At the PBEsol on HSE06 geometries level, Al on Sn's site next to F on O's site in rutile SnO2 (space group P42/mnm) (charge +1, spin 1/2, about Cs symmetry, nucleus: Sn with 6 O at 2.06 to 2.07 Å, 4.62 Å from the atom with the most spin) (remark: the isotropic part lacks core polarization) shows an isotropic ¹¹⁹Sn hyperfine coupling a of 29.0 MHz and an axial ¹¹⁹Sn hyperfine coupling b (A∥ = a + 2b) of 0.42 MHz.